Simulation summary

According to PBE+D3(BJ), the (11-20) surface of CuPt-type In0.5Al0.5P (d_slab = 10.0 Å) (remark: doubtful: it includes the strain energy of another functional's geometry) has a specific surface energy of 0.96 J/m^2.
At the optB88-vdW level, the (11-20) surface of ordered PbTe0.5S0.5 in R-3m (d_slab = 10.9 Å) (remark: doubtful: it includes the strain energy of another functional's geometry) shows a specific surface energy of 0.53 J/m^2.
At the DFT (PBEsol) level, the (110) surface of ordered Cs0.25Rb0.75 in Fm-3m (d_slab = 16.0 Å) shows a specific surface energy of 0.09 J/m^2.
At the SevenNet-l3i5 (machine-learned potential) level, the (100) surface of Zr2Ni2In in P4/mbm (10.8 Å film) shows a specific surface energy of 1.46 J/m^2.